According to HSE06 ΔSCF on r²SCAN geometries, an O atom (neighbours Ga at 1.80 Å (which has 4 O), Ga at 1.89 Å (5 O), Zn at 1.99 Å (5 O); 2.7 Å from the defect) at interstitial H (charge -1; as H on metal; nearest metals Ga at 1.6 Å, Ga at 2.5 Å, Zn at 2.7 Å, Ga at 2.8 Å and Zn at 3.0 Å) in amorphous Ga-Zn oxide (Ga:Zn = 1:1) (remark: not checked against measurements; a learned potential made the glass; usually not the lowest form at this charge; includes a lasting rearrangement of the glass; without the cell's charged background, about 0.2 eV higher per unit of positive charge) has a ΔBE(O 1s) relative to the O mean in the defect-free film of -0.73 eV.

According to HSE06 ΔSCF, an O atom (bonded to 3 Al at 1.73 to 1.83 Å; 4.3 Å from the defect's centre; 3.1 Å into the amorphous Al2O3 from the interface) at an O vacancy (charge 0; 0.5 Å into the amorphous Al2O3 from the interface) in a stack of a-ZrO2 on a-Al2O3 (remark: atoms' shifts narrowly missed their lab check; one small model of the interface) has an O 1s core-level shift relative to the same atom in the defect-free structure of 0.01 eV.

According to r²SCAN ΔSCF, an O atom (neighbours Zn at 1.92 Å (which has 4 O), Zn at 2.01 Å (5 O), In at 2.03 Å (6 O), In at 2.54 Å (5 O)) in amorphous In-Ga-Zn oxide (In:Ga:Zn = 2:1:3) (defect-free, quenched sample 4) (remark: not checked against measurements; a learned potential made the glass) has a ΔBE(O 1s) relative to the O mean in the defect-free film of -0.34 eV.

According to HSE06 ΔSCF, an O atom (bonded to 3 Zn at 1.84 to 2.28 Å and 1 In at 2.20 Å; 2.6 Å from the defect's centre; 2.8 Å into the amorphous InGaZn4O7 from the interface) at an O vacancy (charge +2; 2.2 Å into the amorphous InGaZn4O7 from the interface) in a stack of a-Al2O3 on a-InGaZn4O7 (remark: atoms' shifts narrowly missed their lab check; one small model of the interface) has an O 1s core-level shift relative to the same atom in the defect-free structure of 1.17 eV.

At the PBEsol ΔSCF on HSE06 geometries level, an O atom (bonded to 1 H at 0.96 Å and 1 Si at 1.64 Å with an angle of 114°; bonded to the added H; 1.7 Å into the amorphous SiO2 from the interface) at interstitial H (charge 0; spin moment 1 μB; 1.8 Å into the amorphous SiO2 from the interface) in a stack of SiO2 on a 4H-SiC(1-100) substrate (remark: atoms' shifts narrowly missed their lab check; one small model of the interface; the mean of any spin-split line; its carriers may lie in a trap of the stack's own; the H stays a proton, with its electrons on the stack's own atoms) shows an O 1s core-level shift relative to the same atom in the defect-free structure of 0.05 eV.

At the HSE06 ΔSCF level, an O atom (bonded to 2 Si at 1.61 to 1.66 Å with an angle of 135°; 3.6 Å from the defect's centre; 0.5 Å into the Si from the interface) at a Si dangling bond (backed by three Si, a model of the Pb1 centre) with Sb in place of the Si (charge 0; 0.3 Å into the Si from the interface) in a stack of SiO2 on Si(001) (remark: atoms' shifts narrowly missed their lab check; one small model of the interface; includes this model's interface dipole) shows an O 1s core-electron binding energy shift (ΔCEBE), zeroed at the interior average of the amorphous SiO2 film without the defect of -1.49 eV.

According to r²SCAN ΔSCF on HSE06 geometries, an O atom (bonded to 1 H at 0.98 Å, 1 Si at 1.70 Å and 1 Hf at 2.19 Å; bonded to the added H; 2.3 Å into the amorphous SiO2 from the SiO2/HfO2 interface nearest the channel's lower face) at interstitial H (charge +1; 2.8 Å into the amorphous SiO2 from the SiO2/HfO2 interface nearest the channel's lower face) in a stack of HfO2/SiO2/strained-Si0.75Ge0.25(001) stack (Si in-plane lattice parameter) (remark: atoms' shifts narrowly missed their lab check; one small model of the interface; the alloy is an ordered stand-in) has a shift in the oxygen 1s binding energy from its average in the interior of the amorphous SiO2 on the channel's upper face in the structure without the defect of 1.60 eV.

At the PBEsol ΔSCF on HSE06 geometries level, an O atom (bonded to 1 Al at 1.75 Å and 2 Hf at 2.10 to 2.13 Å; at the interface) in a stack of (100)-oriented orthorhombic HfO2 on amorphous Al2O3 (remark: atoms' shifts narrowly missed their lab check; one small model of the interface) shows a core-level O 1s binding-energy shift (relative to the mean line inside the atom's own layer) of -0.80 eV, an initial-state part of the O 1s shift (relative to the mean line inside the atom's own layer) of -0.15 eV and a final-state (screening) part of the O 1s shift (relative to the mean line inside the atom's own layer) of -0.65 eV.

At the HSE06 ΔSCF on r²SCAN geometries level, an O atom (neighbours Ga at 1.89 Å (which has 5 O), Ga at 1.91 Å (5 O), In at 2.11 Å (5 O)) in In-Ga-O in the amorphous phase (In:Ga at. ratio 1:2) (sample 5, generated by quenching, no defect introduced) (remark: not checked against measurements; a learned potential made the glass) shows a ΔBE(O 1s) relative to the O mean in the defect-free film of -0.14 eV.

At the r²SCAN ΔSCF level, a pair made of Ga at the Mg position and a missing O atom in cubic MgO (No. 225) (charge -1, atom: O with 5 Mg at 1.96 to 2.09 Å and 1 Ga at 2.49 Å, 2.5 Å from the defect) (remark: such values missed their lab check; less sure, as charge may have moved towards the hole) shows an O 1s core-electron binding energy shift (ΔCEBE) relative to the pristine lattice of -1.47 eV and a screening contribution to the O 1s binding-energy shift with respect to the pristine crystal of -0.53 eV.

According to HSE06 ΔSCF on r²SCAN geometries, an O atom (of a hydroxyl; neighbours Zn at 1.94 Å (which has 5 O), In at 2.13 Å (4 O); H at 0.977 Å; 0.98 Å from the defect) at interstitial H (charge -1; as a hydroxyl; nearest metals Zn at 2.3 Å, Zn at 2.4 Å, Ga at 2.6 Å, In at 2.6 Å and In at 3.0 Å) in a-InGaZnO (In:Ga:Zn = 1:3:2) (remark: a learned potential made the glass; metals trap two of the electrons, and in HSE06 such forms are almost never as stable as charge +1; without the cell's charged background, about 0.2 eV higher per unit of positive charge) has a ΔBE(O 1s) relative to the O mean in the defect-free film of 0.22 eV.

According to HSE06 ΔSCF on r²SCAN geometries, an O atom (neighbours Ga at 1.85 Å (which has 4 O), In at 2.19 Å (6 O), In at 2.43 Å (5 O), In at 2.50 Å (6 O); 2.85 Å from the defect) at interstitial H (charge -1; as H on metal; nearest metals In at 1.7 Å, In at 3.0 Å, Ga at 3.1 Å, Ga at 3.3 Å and Ga at 3.6 Å) in a-InGaZnO (In:Ga:Zn = 2:3:1) (remark: not checked against measurements; a learned potential made the glass; usually not the lowest form at this charge; without the cell's charged background, about 0.2 eV higher per unit of positive charge) has a ΔBE(O 1s) relative to the O mean in the defect-free film of -0.33 eV.